r²SCAN predicts that Ag4Au4Al (space group Cm) (+2% equibiaxial strain in (001), other strain components zero) has a nearest-neighbor distance averaged over all atoms of 2.818 Å, a shortest Ag–neighbor distance in the first coordination shell of 2.811 Å and a longest center-to-vertex distance in the Ag coordination polyhedron of 3.047 Å. mBEEF predicts that Zr5TaSi4 (space group P4/m) has a DOS within ~0.2 eV of E_F of 0.607 states/eV per atom. r²SCAN gives In7GaSb5As3 (space group P3m1) an E_f of -0.24 eV per atom. PBEsol gives Ag3InAl2Se6 (space group I212121) an atomic volume of 25.1 A^3/atom. HSE06 predicts that Cd2Zn3S2Te3 (space group R3m) (+1% (0001) biaxial strain) has a relative change in the (0001) interplanar spacing of -0.646 %. HSE06 predicts that InSb (space group P63/mmc) (at 1 GPa) (remark: doubtful: it includes the strain energy of another functional's geometry) has an enthalpy relative to the rock-salt phase of 27.63 meV atom⁻¹. r²SCAN+D3(BJ) gives h-gallium(II) telluride (under an applied pressure of 6 GPa) a cell parameter a of 3.922 Å, a lattice constant c of 15.79 Å, a ρ of 6.231 g/cm³, a nearest-neighbor distance averaged over all atoms of 2.480 Å, a shortest Te–neighbor distance in the first coordination shell of 2.600 Å and a longest center-to-vertex distance in the Te coordination polyhedron of 2.600 Å. In experiments on GaTe (GaS type, P63/mmc) at ambient pressure, a = 4.06, c = 16.96 Å. In experiments on GaTe (monoclinic, C2/m) at ambient pressure, the density is 5.44 g/cm³. PBEsol+U predicts that PdCoO2 delafossite (+2% strain along [0001], no Poisson relaxation) has a DOS within ~0.2 eV of E_F of 0.142 states/eV per atom, a strain energy of 7.450 meV atom⁻¹ and a tension-positive uniaxial stress of 11.48 GPa.